According to HSE06, the complex formed by a vacancy and a F interstitial in Ge (at the measured lattice, charge 0, spin 1/2, about Cs symmetry, nucleus: Ge with 3 Ge at 2.43 to 2.46 Å and 1 F at 2.80 Å, with the most spin) (remark: sensitive to the k-mesh; the isotropic part lacks core polarization) has a ⁷³Ge principal hyperfine coupling constant of smallest magnitude of -170 MHz, a germanium-73 hyperfine tensor eigenvalue with the middle absolute value of -171 MHz and a ⁷³Ge principal hyperfine coupling constant (largest in magnitude) of -239 MHz.
At the HSE06 level, the complex formed by substitutional F on the O site and substitutional Y on the Ge site in alpha-quartz GeO2 (charge +1, spin 1/2, about C1 symmetry, nucleus: Ge with 4 O at 1.73 to 1.74 Å, 4.41 Å from the atom with the most spin) (remark: the isotropic part lacks core polarization) shows a ⁷³Ge principal hyperfine coupling constant of smallest magnitude of 0.74 MHz, a germanium-73 hyperfine tensor eigenvalue with the middle absolute value of 0.79 MHz and a ⁷³Ge principal hyperfine coupling constant (largest in magnitude) of 0.80 MHz.